DFT results

With DD-PBE0 on HSE06 geometries, we obtain for Mg_B in h-BN in #194 (charge 0, S = 1/2, close to C1 site symmetry, experimental lattice parameters) a net spin on all the B atoms of 0.02 electrons, a net spin on all the Mg atoms of 0.00 electrons and a net spin on all the N atoms of 0.98 electrons.